Computed values

NdSF [P4/nmm], N on S's site, in the growth that favours it most | r²SCAN with HSE06 band edges (remark: further charges may be stable) | defect formation energy at the valence band maximum (q = +2) 0.57 eV
AuGaNb<sub>2</sub> [P4/mmm], Au-197 Moessbauer spectrometry | r2SCAN | quadrupole splitting (QS) at the Au site -2.74 mm/s | principal EFG component V<sub>zz</sub> at the Au site -25.8 ×10²¹ V/m² | η<sub>Q</sub>(Au) 0.00
La3Ir2B2N3 [I4/mmm], 193Ir Mössbauer spectrum | r2SCAN | quadrupole splitting (QS) at the Ir site 8.21 mm/s | principal EFG component V<sub>zz</sub> at the Ir site 53.2 ×10²¹ V/m² | η<sub>Q</sub>(Ir) 0.00
Na<sub>3</sub>O<sub>3</sub>Sb [I-43m], chromium incorporated on the antimony sublattice | DD-RSH-CAM | E<sub>c</sub> − ε(1-/0) 1.16 eV
Li<sub>5</sub>Mn<sub>2</sub>Ni<sub>3</sub>O<sub>10</sub> [P-1] | r²SCAN+U shifted to the HSE06 gap | optical absorption coefficient for vertical transitions at a wavelength of 589 nm 29 per μm
Rh<sub>3</sub>SiV<sub>2</sub> [Cmmm] | r²SCAN + spin-orbit coupling | MAE density 0.041 MJ/m³ | magneto-crystalline anisotropy energy E<sub>MCA</sub> 0.014 meV per magnetic atom
IrPtGe2 [Pmc21] | r2SCAN | lowest bulk plasmon energy 19.43 eV | width of the hyperbolic frequency range 0.15 eV
CdAs<sub>2</sub>(100) grown on ZnSe(111)A | r²SCAN+rVV10 | shortest interfacial contact distance 2.52 Å
As<sub>2</sub>F<sub>14</sub>H<sub>2</sub>Hg [P-1] | r²SCAN+rVV10 | principal EFG component V<sub>zz</sub> at the Hg site -10.7 ×10²¹ V/m² | η<sub>Q</sub>(Hg) 0.73 | magnitude of e²qQ/h at the Hg site 101 MHz | highest NQR transition frequency for Hg 54.5 MHz
Y2ScInS6 [R3], Mn on Sc's site, in the growth that favours it most | r²SCAN with HSE06 band edges | defect formation energy at the valence band maximum (q = +5) -0.69 eV | defect formation energy at the valence band maximum (q = +4) -1.07 eV | defect formation energy at the valence band maximum (q = +3) -1.26 eV | defect formation energy at the valence band maximum (q = +2) -0.35 eV | defect formation energy at the valence band maximum (q = +1) -0.16 eV | defect formation energy at the valence band maximum (q = 0) 0.77 eV
interface between amorphous Ga<sub>0.5</sub>Ge<sub>0.5</sub>O<sub>1.5</sub>N<sub>0.17</sub> and 4H-SiC | r²SCAN with hybrid band edges (remark: a learned potential made the glass; this method failed a lab check: barrier for electrons) | ΔE<sub>c</sub> (Ga<sub>0.5</sub>Ge<sub>0.5</sub>O<sub>1.5</sub>N<sub>0.17</sub> relative to 4H-SiC) -0.643 eV
GaSb(100) grown on AlSb(100), lattice match 2 | r²SCAN+rVV10 | W<sub>sep</sub> 1.90 J m-2
AuRb<sub>3</sub>Sn<sub>4</sub> [Pmmn], Au-197 Moessbauer spectrometry | r2SCAN | quadrupole splitting (QS) at the Au site -4.32 mm/s | principal EFG component V<sub>zz</sub> at the Au site -40.6 ×10²¹ V/m² | η<sub>Q</sub>(Au) 0.15
RhPtBi4 [P21/c] | r²SCAN+rVV10 | principal EFG component V<sub>zz</sub> at the Pt site -1.48 ×10²¹ V/m² | η<sub>Q</sub>(Pt) 0.82
Y4ZnTe [Pnma] | r2SCAN | principal EFG component V<sub>zz</sub> at the Zn site -2.59 ×10²¹ V/m² | η<sub>Q</sub>(Zn) 0.91 | magnitude of e²qQ/h at the Zn site 7.65 MHz | highest NQR transition frequency for Zn 2.05 MHz | principal EFG component V<sub>zz</sub> at the Te site -8.75 ×10²¹ V/m² | η<sub>Q</sub>(Te) 0.58
FrRbSb<sub>3</sub> [Fmmm] | r²SCAN+rVV10 shifted to the HSE06 gap | calculated E<sub>onset</sub> − E<sub>g</sub> 0.05 eV | optical absorption coefficient for vertical transitions at a wavelength of 589 nm 10 per μm